Calculated properties

| Formula | Symmetry | Case | Functional | Remark | Result |
|---|---|---|---|---|---|
| α-cristobalite SiO2(101) slab bearing 4.9 single silanols (≡Si-OH) per square nanometer of surface | - | band of the skeletal bend at C bonded to three C and Hf (mixed with the C-C stretch of CH3 bonded to C; 4 modes per cell) at the reacting site after the step O-H* + Hf(MeCp)2Me(OMe) → O-Hf(MeCp)2(OMe)* + CH4, A_cell = 1.6 nm² | GGA-PBEsol | not checked against measurements; the product may have lower forms; rough, from few k-points | per-cell infrared absorption intensity summed over x and y in the surface plane 32 km/mol |
| wurtzite BeO | #186 | phosphorus substituting for oxygen (P_O) | r2SCAN with HSE06 band edges | an unsure finite-size correction; the host's gap may be too narrow; this method missed its lab check | charge-state transition level (+5/+2) referenced to the VBM 2.46 eV; charge-state transition level (+5/+2) under the CBM 7.10 eV |
| wurtzite GaN with 41.7% Sc on the cation sublattice | - | (0001) film, +2% epitaxial strain, one Ga28Sc20N48 SQS supercell, single-domain state | r2SCAN+rVV10 | not checked against measurements | stiffness matrix element C11 262 GPa; stiffness matrix element C12 134 GPa; stiffness matrix element C13 123 GPa; stiffness matrix element C33 153 GPa; stiffness matrix element C44 89 GPa |
| the reaction Al(C2H5)3* → Al(C2H5)2* + C2H5* on Al-terminated RuAl(100) precovered with 1.9 tmm per nm² | - | 1.07 nm² cell, tmm: trimethylenemethane | harmonic transition-state theory on RPBE//rev-vdW-DF2 | the barrier may be too high, as the path starts above the reactants' lowest state; may be too fast, as any rise to the separated fragments isn't counted | log10 of the reactive sticking coefficient at 300 °C, neglecting site blocking by the layer -19.5 |
| the aqueous cleavage of the Si-O bond of Si(OH)3-OSiH3 (a cluster model of SiO2) by water (helped by H3PO4) | - | 3 further explicit waters, etchant at 1 mol/L, associative path | DLPNO-CCSD(T)/CBS//B3LYP-D4 plus ωB97M-V/SMD solvation | this method missed its lab check; in ωB97M-V/SMD it lies below a neighboring minimum, so is no barrier from that side | TS3 free energy referenced to the free reactants (H transfer, 25 °C) 88.3 kJ/mol; relative Gibbs energy of TS4 (Si-O bond breaking, 25 °C, separated reactants set to zero) 94.7 kJ/mol |
| Al1 N1 | - | zinc–vacancy complex (Zn_Al–V_N), ground-state configuration in each charge state | r²SCAN | not checked against measurements | V_rel (q = 0) 0.7 Å3; slope of the defect formation energy versus biaxial strain in the (001) plane (tensile positive) for charge state 0 1 meV/%; rate of change of the formation energy with uniaxial-stress tensile strain along [100], q = 0, lowest value over orientations -10 meV/%; dE_f/dε for uniaxial stress ∥ [100] (ε > 0 in tension, q = 0, max. over orientations) 5 meV/% |
| β-Ga2O3:Hf (C2/m) with [Hf] = 1.6×10²¹ cm⁻³ (4.17% of the Ga sites) | - | uncharged dopants in a regular array, each next to 6 oxygen atoms, r2SCAN lattice as before doping, mirror-only site symmetry, SOC ignored | TASK on r2SCAN geometries | the same calculation in HSE06 missed its lab check | optical band gap widening of the undoped host with the same number of electrons in the rigid-band model 1.293 eV; electron effective mass from the plasma frequency (undoped host, rigid bands, same n) 0.492 m_0; bare plasma energy for the same number of electrons in the rigid bands of the undoped host 2.11 eV |
| polar o-phase (Pca21) Hf0.5Zr0.5O2 (101) film with 8 layers of metal ions and vacuum on both sides | - | c-axis polarization, Hf and Zr occupying alternate planes, 1×2 lateral cell, adsorbed OH⁻ on the positive face and H⁺ on the negative face, each at a coverage of 3 per 74 Å² | r2SCAN+rVV10 | not checked against measurements; sensitive to the arrangement of H | vacuum level of the positively polarized surface relative to the negatively polarized surface 1.01 eV; IP − IP_bare (each from the bulk valence band edge and averaged over both faces) -0.73 eV |
| amorphous InGaZnO4 of low density (5.53 g/cm³) | - | O atom (bonded to 1 In, 1 Ga and 1 Zn; 2.82 Å from the defect) at an O vacancy holding two H (charge 0; as two H on metals; the missing O was bonded to 1 In, 1 Ga and 1 Zn; nearest metals Zn at 2.6 Å, In at 2.6 Å, Ga at 2.7 Å, Zn at 2.9 Å and Zn at 3.2 Å) | r²SCAN | not checked against measurements; a learned potential made the glass; with the core hole its sign may differ | O 1s XPS binding energy shift (initial-state approximation) referenced to the mean of all O sites in the defect-free film -0.54 eV; ΔEB(O 1s, initial state) with respect to the same site in the defect-free cell -0.53 eV |
| (0001) facet of a graphite crystal | - | one impact of a neutral 14 eV Ar atom, impact at 60° to the surface normal on a slab at 0 K, incoming line at perpendicular distances of 1.74 and 1.03 Å from two uppermost C atoms, depth positive below the highest host atom and negative above | r2SCAN molecular dynamics | one trajectory, not a mean | rise in potential energy 1.3 fs into the simulation -0.03 eV; rise in potential energy 9.2 fs into the simulation 0.00 eV; rise in potential energy 17.1 fs into the simulation 0.12 eV; rise in potential energy 25.1 fs into the simulation 0.58 eV; rise in potential energy 33.3 fs into the simulation 1.58 eV; rise in potential energy 41.9 fs into the simulation 2.42 eV |
| a free-standing (01-11) film of 3 cation layers cut from hexagonal (P-3m1) La2O3 | - | indexed on a 3.9 × 3.9 × 6.1 Å cell, bare | one-shot HSE06 on r2SCAN+rVV10 orbitals and geometries | not checked against measurements; the k-mesh can miss a band edge | two-surface average ionization energy (IE) 5.72 eV; electron affinity averaged over both surfaces 1.06 eV; calculated electronic band gap (counting any surface states) 4.66 eV |
| unsupported 2-cation-layer HfO2 (111) slab cleaved from the monoclinic P21/c phase | - | H2O coverage of 4 per 49 Å² on each side | one-shot HSE06 on r2SCAN+rVV10 orbitals and geometries | this method missed its lab check; sensitive to the arrangement of H; the k-mesh can miss a band edge | depth of the bulk valence band maximum below the average of the two surface vacuum levels 7.13 eV |
| reaction Ru(CH3C(O)CHC(CH2)O)(acac)2* → Ru(acac)2* + CH3C(O)CHC(CH2)O* on Ru(0001) | - | acac: acetylacetonate | optB88-vdW//rev-vdW-DF2 | the same calculation in rev-vdW-DF2 missed its lab check; close to its periodic image, so may depend on the cell's size; the barrier may be too low, as DFT didn't follow the whole path | forward activation barrier from the adsorbed reactant 0.57 eV |
| substitutional W at a top-layer Si site of the Si-terminated IrSi(011) surface | - | b < a < c setting | r2SCAN+rVV10 on rescaled rev-vdW-DF2 geometries | the same calculation in rev-vdW-DF2 missed its lab check on pure metals | W-for-Si substitution energy vs. solid tungsten and silicon 3.21 eV |
| the reaction HCHO* → HCO* + H* on Hf/N-terminated HfN(100) | - | - | r2SCAN+rVV10//rev-vdW-DF2 | the same calculation in rev-vdW-DF2 missed its lab check; the program warned about an electronic state | forward activation barrier from the adsorbed reactant 1.13 eV; transition-state energy referenced to the vapour-phase reactant -1.75 eV |
| ordered Ge0.25Si0.75 | #115 | cobalt substituting for germanium (Co_Ge), alloy with ordered site occupancies | HSE06 | this method missed its lab check on levels | zero-phonon line for hole capture in charge state -1 0.49 eV; lattice relaxation energy for hole capture by the -1 charge state 0.11 eV; mean phonon energy ħω for hole capture at q = -1 29 meV; lower limit of the Huang-Rhys parameter for hole capture at q = -1 3.7; classical barrier height Eb for nonradiative h⁺ capture at q = -1 0.33 eV; free-to-bound emission peak (radiative hole capture, initial q = -1) 0.38 eV |
| bare (111)-oriented iridium surface | - | F atom (bonded to Ir of the surface; one of 3 alike) of reacted SF6 (split into F3S (on Ir) and 3 × F (on Ir)), surface coverage 0.98 nm⁻² | RPBE ΔSCF on r2SCAN+rVV10 geometries | not checked against measurements; other products may be lower | F 1s XPS chemical shift referenced to F bonded to S in the free SF6 molecule after addition of the adsorbate-free surface's work function -7.20 eV |
| clean α-Al2O3(0001) surface | - | surface O atom (bonded to 3 Al, and to B of the adsorbate; 0.1 Å above the adsorbate-free surface's top heavy atom) beside intact adsorbed BF3, surface coverage 0.73 nm⁻² | PBEsol ΔSCF on r2SCAN+rVV10 geometries | its lab check passed, but had no case like this; partly dissociated, with a bond stretched by over 18% | O 1s XPS peak position on a binding-energy scale zeroed at the adsorbate-free surface's vacuum level and calibrated with one measured line 537.32 eV; O 1s relative binding energy (substrate line set to zero) 1.85 eV |
| amorphous Ta2O5 with 4.7 OH per nm² | - | reaction Hf(NEtMe)4 → Hf(NEtMe)3* + NEtMe* (Hf(NEtMe)4 = tetrakis(ethylmethylamido)hafnium), 1.27 nm² cell, gas at 10 Pa | transition-state theory on HSE06-D3(BJ)//r2SCAN+rVV10 | r2SCAN+rVV10 missed its lab check on sticking probabilities; crowded by its periodic images; one patch of a glass that a learned potential made; other bonds change too; the slab has a lower form; with estimated vibrations | lg(k/s⁻¹) for the reaction starting from the adsorbed state, 250 °C 5.4 |
| In-Ga-Zn oxide (amorphous, 2:1:1 metal atomic ratio) | - | O atom (bonded to 1 In, 1 Ga and 2 Zn; 3.17 Å from the defect) at interstitial H (charge +1; as a hydroxyl; nearest metals Ga at 2.5 Å, Zn at 2.6 Å, In at 2.7 Å, Zn at 2.8 Å and In at 3.0 Å) | HSE06 on r2SCAN geometries | such values missed their lab check; a learned potential made the glass; includes a lasting rearrangement of the glass; the sign means little, as η is near 1 | C_Q(¹⁷O) -3.28 MHz |
| Si(001)-(2×1):H surface, apart from the reacting sites | - | reaction Si2Cl6(g) → SiCl3* + SiCl3* (dissociative adsorption) at the two atoms of one dimer (bare Si and bare Si), lateral cell area of 2.36 nm² | r2SCAN+rVV10 | not checked against measurements | ΔE_ads before reaction (negative if bound) -0.51 eV; reaction energy ΔE, separated reactants → product -3.00 eV |
| ordered Sc0.125Al0.875N | #8 | tungsten substituting for scandium (W_Sc), alloy with ordered site occupancies | r²SCAN | the spin is unsure | W local moment for q = 0 (PAW sphere) 1.94 Bohr magnetons |
| amorphous SiO2 on amorphous InGaZnO4 (model 2) | - | O atom (bonded to 1 Si at 1.65 Å and 2 In at 2.14 to 2.17 Å; 0.4 Å into the amorphous SiO2 from the interface) in a stack | HSE06 ΔSCF | atoms' shifts narrowly missed their lab check; one small model of the interface; includes this model's interface dipole | oxygen 1s binding energy minus its average over the interior of the amorphous InGaZnO4 layer 1.64 eV |
| *C2H2 → *CHC + *H over Mo(110) | - | - | optB88-vdW//rev-vdW-DF2 | not checked against measurements | reaction energy relative to isolated adsorbed species, without coadsorbate interactions -0.01 eV |
| Al(N(CH3)2)2I adsorbed on Al-terminated θ-CuAl2(001) | - | - | rev-vdW-DF2 | this method missed its lab check on binding energies | adsorption free energy in the harmonic approximation at 200 °C and 10 Pa -1.21 eV; adsorption free energy in the harmonic approximation at 300 °C and 10 Pa -0.88 eV; adsorption free energy in the harmonic approximation at 400 °C and 10 Pa -0.55 eV |
| one H2O molecule on free-standing monolayer h-BN with a divacancy | - | dissociated and chemisorbed | r2SCAN+rVV10 | bonds of the sheet break open; one such state, which may not be the lowest | maximum atomic displacement in the sheet 0.66 Å; net spin magnetic moment μs 0.00 Bohr magnetons |
| metal-ferroelectric-metal stack of (001)-oriented P4mm KNbO3 and Ag(001) electrodes at zero bias | - | 17 cation planes thick, ending in KO, fcc Ag strained to fit the film, abrupt single-domain model | r2SCAN+rVV10 | the same calculation in HSE06 missed its lab check; sensitive to the k-mesh; carriers spilled into the film in r2SCAN+rVV10, so barriers and fields reflect a pinned band edge, not the interface | conduction-band offset from the electrode Fermi level (P away from the interface) 2.07 eV; n-type SBH (polarization into the interface) 1.18 eV; p-type SBH (polarization away from the interface) -0.10 eV; hole Schottky barrier height with polarization pointing toward the interface 0.79 eV |
| SiO2 on the {0001} faces of 4H-SiC (structural model 4) | - | C dangling bond (backed by three C, a C on a Si site of the top layer) with added Cl (charge 0; at the interface at the Si face (0001) of 4H-SiC; nearest its centre are Cl at 0.9 Å, C at 0.9 Å and C at 2.0 Å) in a stack | PBEsol on HSE06 geometries | atoms' shifts narrowly missed their lab check; one small model of the interface | defect-induced O 1s core-level binding energy shift (initial-state approximation, mean of 2 atoms at 3.2 Å from the defect centre) -0.06 eV; defect-induced O 1s BE shift in the initial-state approximation (one atom, 3.6 Å from the defect center) -0.04 eV; change in Si 2p binding energy on introducing the defect (initial-state model, 2-atom average for the lower-valued of 2 kinds of site 3.7 Å from the defect centre) 0.03 eV; defect-induced initial-state Si 2p binding-energy shift for one atom 3.7 Å from the defect center (higher-valued of 2 site types at that distance) 0.09 eV; defect-induced O 1s BE shift in the initial-state approximation (one atom, 3.7 Å from the defect center) -0.01 eV; defect-induced C 1s BE shift in the initial-state approximation (one atom, 3.9 Å from the defect center) 0.05 eV |
| gas-phase dissociative electron attachment e⁻ + MoMeCl2 → MoCl2⁻ + CH3 | - | - | B2GP-PLYP-D3(BJ)//ωB97X-D3(BJ) | not checked against measurements | thermochemical threshold Eth(0 K) 0.12 eV |
| a free-standing (100) film of 6 cation layers cut from cubic (fluorite, Fm-3m) CeO2 | - | with 2 H2O taken up on each face per 29 Å² cell | PBEsol on r2SCAN+rVV10 geometries | not checked against measurements | energy relative to the bulk cubic (fluorite, Fm-3m) phase and free H2O at 0 K -10.0 meV per cation |
| sinoite (Si2N2O) | - | oxygen divacancy (V_O–V_O), charge -1, spin 1/2, about Cs symmetry, nucleus: Si with 1 O at 1.64 Å and 3 N at 1.72 to 1.73 Å, 3.07 Å from the atom with the most spin, mean of 2 alike | DD-PBE0 on HSE06 geometries | - | site spin magnetisation (Voronoi-cell integration) 0.012 electrons |
| Cu(111) (clean) vs. a-SiO2 (4.1 OH nm⁻²) | - | initial uptake of tetrakis(dimethylamido)hafnium after the inhibitor butyl(dimethylamino)dimethylsilane (100 Pa; a full layer wherever it stays), 10 Pa precursor partial pressure | transition-state theory on r2SCAN+rVV10 (no better than guessing on published processes) | this method missed its lab check on sticking probabilities; first steps on ideal surfaces, not a film's selectivity; one patch of a glass that a learned potential made; the limits are for a further step that takes 1 s or no time; the slab has a lower form; this approach missed its lab check on selectivity; uptake on Cu(111) is rough; uptake on SiO2 is rough | lower bound on the uptake rate on Cu(111) relative to that on SiO2 at 150 °C, as log10 -3.6; lower bound on the uptake rate on Cu(111) relative to that on SiO2 at 250 °C, as log10 -2.9; upper limit of log10 of the uptake rate on Cu(111) over that on SiO2 at 150 °C -1.3; upper limit of log10 of the uptake rate on Cu(111) over that on SiO2 at 250 °C -1.1 |